Calculations on Ge3As2P [C2/m] with HSE06 yield a calculated min. direct gap of 1.11 eV and a calculated E_g^SOC of 0.98 eV.